The reaction SiH2Cl2(g) → SiHCl2* + H* (dissociative adsorption) at two neighbouring rebonded atoms at a step's foot (bare Ge and bare Ge) on otherwise H-covered Si(001)-2×1 with rebonded SB steps (4.73 nm² cell) was studied in HSE06-D3(BJ)//r2SCAN+rVV10 (remark: not checked against measurements), where its energy of adsorption before reaction, with negative values for bound states equals -0.50 eV and its reaction energy relative to the separated reactants equals -2.34 eV.
Within r2SCAN meta-GGA, Zn-site-doped ZnO (P63mc, [Ti]/([Ti]+[Zn]) = 6.25%, N_Ti = 2.6×10²¹ cm⁻³) (periodic array of neutral dopants, at the undoped r2SCAN lattice, no spin-orbit coupling) (remark: not checked against measurements) is found to have a height of the Fermi level above the conduction band bottom in the undoped crystal with the same free-electron density and a uniform neutralising background of 1.785 eV.
Within LAK on r2SCAN geometries, an O atom (bonded to 1 In, 1 Ga and 2 Zn; 2.96 Å from the defect) at an O vacancy holding one H (charge +1; as H on metal; the missing O was bonded to 2 In, 1 Ga and 1 Zn; nearest metals Zn at 1.9 Å, In at 2.2 Å, Ga at 2.4 Å, In at 2.6 Å and Zn at 3.1 Å) in amorphous mixed oxide of indium, gallium and zinc in the atomic proportions 2:1:2 (remark: such values missed their lab check; a learned potential made the glass) is found to have an electric quadrupole coupling constant C_Q of the O-17 nucleus of -1.27 MHz.
Within LAK on r2SCAN geometries, an In atom (neighbours O at 2.06, 2.08, 2.14, 2.23, 2.30 and 2.32 Å; nearest metal Zn at 3.01 Å; 4.32 Å from the defect) at an O vacancy holding two H (charge +1; as two H on metals; the missing O was bonded to 4 Zn; nearest metals Zn at 1.8 Å, Zn at 2.1 Å, Zn at 2.5 Å, Zn at 2.8 Å and Ga at 3.4 Å) in amorphous mixed oxide of indium, gallium and zinc in the atomic proportions 1:3:6 (remark: a learned potential made the glass; the structure isn't a minimum in HSE06; the isotropic part lacks core polarization; this form is never the stable one in HSE06) is found to have an a$_{iso}$(¹¹⁵In) of -82.0 MHz, a ¹¹⁵In HFCC (smallest-magnitude principal component) of -79.0 MHz, a principal ¹¹⁵In hyperfine coupling constant of intermediate magnitude of -83.0 MHz and a ¹¹⁵In hyperfine coupling tensor principal component (largest in magnitude) of -84.0 MHz.
Within HSE06 (partly with r2SCAN force constants) + T-matrix and Boltzmann transport, a Zn interstitial in cubic diamond (carbon) (charge -1, 1 unpaired electron, no free-carrier scattering, 1e20 defects/cm³) (remark: the same calculation in r2SCAN missed its lab check on dopants that give free carriers; leaves out scattering by the defect's spin or reorientation; from a small supercell, whose images affect the defect strongly) is found to have a mean inverse phonon lifetime at 4 THz from defect-induced force-constant changes alone of 0.36 ns⁻¹, a mean inverse phonon lifetime at 6 THz from defect-induced force-constant changes alone of 2.1 ns⁻¹, a mean inverse phonon lifetime at 8 THz from defect-induced force-constant changes alone of 11 ns⁻¹, a mean inverse phonon lifetime at 12 THz from defect-induced force-constant changes alone of 87 ns⁻¹, a mean inverse phonon lifetime at 16 THz from defect-induced force-constant changes alone of 170 ns⁻¹ and a mean inverse phonon lifetime at 24 THz from defect-induced force-constant changes alone of 140 ns⁻¹.
an intermediate species in the vapor-phase ligand exchange of CuI with AlH$_{3}$ producing CuH and AlH$_{2}$I (singlet, with both the old and the new bonds) was studied in ωB97M-V//ωB97X-D3(BJ) (remark: not checked against measurements), where its H(298 K) − ΣH(free reactants, 298 K) equals -157.3 kJ/mol.
An N atom (bonded to 2 H and N, and to Mo of the surface; one of 2 alike) of intact adsorbed N2H4 on bare Mo(110) (coverage 0.89 per nm²) was studied in r2SCAN on r2SCAN+rVV10 geometries, where its Bader atomic charge q(N) in the electronic ground state equals -0.86 e, its final-state Bader charge of N, including the core-hole charge equals -1.07 e and its adsorbate Bader electron gain in the core-hole state (overstates charge transfer) equals 0.69.
A free-standing 0.8 nm thick (0001) film of hexagonal molybdenum phosphide [P$\bar{6}$m2] (5 atomic layers, both faces Mo-terminated, with 5.5 F atoms/nm² adsorbed in an ordered layer on the top face, 300 K, current along [11-20]) was studied in r2SCAN meta-GGA (remark: not checked against measurements), where its width-normalized ballistic conductance equals 5.96 G₀/nm, its conductance per unit cross-section in the ballistic limit equals 0.580 ×10¹⁵ S/m², its (G$_{bal}$/A)/(G$_{bal}$/A)_bulk equals 0.968 and its σ/σ$_{bulk}$ (same constant τ) equals 0.377.
an isolated Cr⁰–Bi⁰ atom pair (lowest electronic state found, the interaction energy over the bare nuclei's repulsion) was studied in scalar-relativistic r2SCAN (remark: not checked against measurements), where its Coulomb screening function at an internuclear distance of 0.3 Å equals 0.115, its Coulomb screening function at an internuclear distance of 0.35 Å equals 0.0890, its Coulomb screening function at an internuclear distance of 0.4 Å equals 0.0695, its Coulomb screening function at an internuclear distance of 0.45 Å equals 0.0554, its Coulomb screening function at an internuclear distance of 0.5 Å equals 0.0448 and its Coulomb screening function at an internuclear distance of 0.6 Å equals 0.0295.
Within HSE06 ΔSCF on r2SCAN geometries, a pair made of Mg on the Al site and an O vacancy in corundum (alumina) (charge -1, atom: Mg with 5 O at 1.96 to 2.19 Å, part of the defect) (remark: such values missed their lab check, which had only other elements; the frozen core may make Mg's shifts 10 to 20% too large) is found to have a Mg 2p BE shift referenced to the magnesium-on-aluminum defect with charge -1 of -0.05 eV.
Within r2SCAN+rVV10, one N2 molecule on free-standing monolayer 1H-MoS2 with one Mo vacancy (remark: the gas bonds to the opening on its way, and may stay there) is found to have a ΔE$_{ZPE}$ from the free gas to the transition state for permeation of 0.072 eV.
tetragonal tungsten disilicide [I4/mmm] (C11b structure, in shear on (010) along [100], other stresses relaxed) was studied in RPBE (remark: past the first instability in r2SCAN), where its shear component of the Cauchy stress at an imposed shear strain of 17.5% equals 28.3 GPa, its shear component of the Cauchy stress at an imposed shear strain of 21% equals 31.2 GPa, its shear component of the Cauchy stress at an imposed shear strain of 24.5% equals 33.1 GPa, its shear component of the Cauchy stress at an imposed shear strain of 28% equals 33.7 GPa, its shear component of the Cauchy stress at an imposed shear strain of 29.8% equals 33.3 GPa and its shear component of the Cauchy stress at an imposed shear strain of 31.5% equals 8.94 GPa.
wz-GaN:Mg,Ti with 8.33% Mg and 8.33% Ti as percentages of all cation sites ((0001) film at +2% biaxial strain, one quasi-random Ga40Mg4Ti4N48 cell, single domain) was studied in r2SCAN meta-GGA (remark: not checked against measurements), where its e33 piezoelectric coefficient equals 1.27 C/m2, its e31 piezoelectric coefficient equals -0.20 C/m2, its e15 piezoelectric coefficient equals -0.13 C/m2 and its e$_{31}$,f equals -0.60 C/m2.
Within PBEsol on HSE06 geometries, Sb on the Hf site in monoclinic ordered Hf$_{0.5}$Zr$_{0.5}$O$_{2}$ [Pc] (polar orthorhombic phase, Hf and Zr in alternate (001) planes, charge -2, spin 1/2, about C1 symmetry, nucleus: Hf with 7 O at 2.01 to 2.22 Å, 3.44 Å from the atom with the most spin) (remark: hardly checked against measurements for such a metal; this charge is never the stable one; a lower, rearranged state exists; the isotropic part lacks core polarization) is found to have an isotropic component of the ¹⁷⁷Hf hyperfine tensor of 14.1 MHz and a ¹⁷⁷Hf anisotropic hyperfine parameter b (A∥ = a + 2b) of -0.87 MHz.
gas-phase negative ion formation via e⁻ + ZrF$_{4}$ → ZrF$_{3}$⁻ + F was studied in B2GP-PLYP-D3(BJ)//ωB97X-D3(BJ) (remark: not checked against measurements), where its minimum energy thermochemically required for the reaction at 0 K equals 5.69 eV.
Within r2SCAN + Boltzmann transport with a constant mean free path, orthorhombic NiHfSi [Pnma] (r2SCAN structure, axes b < a < c) (remark: this method missed its lab check; a component's sign depends on the scattering that is assumed; the bands' parts of the mean Hall coefficient nearly cancel, so unequal scattering could change even its sign) is found to have an ordinary R$_{H}$ at 295 K (H ∥ a, low-field limit, negative if electron-like) of -163 ×10⁻¹⁰ m³/C, a normal Hall coefficient at 295 K (low field along b, negative for n-type conduction) of -2.51 ×10⁻¹⁰ m³/C, a low-field ordinary Hall coeff. (295 K, B ∥ c, n-type negative) of 58.9 ×10⁻¹⁰ m³/C and an ordinary R$_{H}$ at 295 K (low-field limit, directional average, negative if electron-like) of -35.6 ×10⁻¹⁰ m³/C.
V_O near the Al$_{2}$O$_{3}$/Al$_{0.25}$Ga$_{0.75}$N(0001) interface (3.6 Å into the amorphous Al2O3 from interface 1, the Ga face, (0001), of Al0.25Ga0.75N against Al2O3, at a site bonded to 3 Al) was studied in r2SCAN meta-GGA (remark: one site in one model; includes a wider rearrangement of the stack; not converged with the cell's size; a lower structure may be missing; the same calculation in HSE06 missed its lab check), where its (+2/0) charge transition level above the VBM of Al$_{0.25}$Ga$_{0.75}$N equals 2.50 eV.
In in place of one Si atom 0.4 Å below the Si-terminated NbSi2(10-12) surface was studied in r2SCAN+rVV10 on rescaled rev-vdW-DF2 geometries (remark: the same calculation in rev-vdW-DF2 missed its lab check on pure metals), where its energy change on replacing one silicon atom with indium drawn from gaseous InH$_{3}$ less 3/2 H$_{2}$, the removed atom going to solid silicon equals -1.79 eV and its energy of the impurity at this site relative to the same kind of site 4.1 Å deep (negative means more stable here) equals -1.58 eV.
the gas-phase dissociative ionization e⁻ + CH2(SiCl3)2 → SiCl3CH2SiCl2 + Cl⁺ + 2 e⁻ (parent molecule: bis(trichlorosilyl)methane) was studied in CCSD(T)//ωB97X-D3(BJ) (remark: not checked against measurements), where its minimum energy thermochemically required for the reaction at 0 K equals 17.68 eV.
Within HSE06 hybrid DFT, an O vacancy near the interface of SiO$_{2}$ on the polar faces of 4H-SiC (3.4 Å into the amorphous SiO2 from interface 1, the Si face, (0001), of 4H-SiC against SiO2, at a site bonded to 2 Si) (remark: one site in one model) is found to have a net spin magnetic moment in charge state +1 of 1 Bohr magnetons, a closest Si–Si distance across the vacancy at charge +1 of 4.52 Å and a peak single-atom spin from Hirshfeld population analysis, on Si, in the +1 charge state of 0.67 Bohr magnetons.
Within r2SCAN on r2SCAN+rVV10 cells, fluorosilicate glass (SiOF) with 7% F (remark: the glass is a bond-switching model) is found to have a static dielectric constant of 3.58 and an electronic dielectric constant of 2.07.
Tricarbonyl(trimethylenemethane)ruthenium adsorbed on a full inhibitor layer of (dimethylamino)dimethyl(3,3,3-trifluoropropyl)silane (bound by SiMe2(C2H4CF3)(NMe2) + H* → SiC5H10F3* + C2H7N; 0.7 per nm²) on methylated amorphous SiO$_{2}$ with 2.8 Si-CH$_{3}$/nm² and 1.4 OH/nm² (model of SiOCH) (1.45 nm² cell, gas at 10 Pa) was studied in transition-state theory on r2SCAN+rVV10 (remark: not checked against measurements; one patch of a glass that a learned potential made; the slab may have a lower form; with estimated vibrations), where its common logarithm of the fraction of sites occupied by the intact molecule at equilibrium at 250 °C, disregarding reactions equals -8.7.
the reaction Ru(CH3NC(CH3)NCH2)(Me-amd)(CO)2* → Ru(Me-amd)(CO)2* + CH3NC(CH3)NCH2* on Al-terminated RuAl(100) (Me-amd: N,N'-dimethylacetamidinate) was studied in rev-vdW-DF2, where its Ru–N distance in the transition state, breaking bond equals 2.76 Å, its magnitude of the TS imaginary frequency with the slab atoms held fixed equals 86 1/cm, its transition-state net Bader charge of the adsorbate equals -3.36 e and its change in forward activation energy on including zero-point energy equals -0.04 eV.
Within rev-vdW-DF2//r2SCAN+rVV10, the reaction Zn* + 2 Cl* + pyridine(g) → Zn vacancy + ZnCl2(py)(g) (py = pyridine) at a top Zn atom (originally bonded to 4 Cl) on (100) face of ZnCl$_{2}$ in the δ phase (1.82 nm² cell) (remark: not checked against measurements) is found to have a net reaction energy per atom removed of 1.19 eV.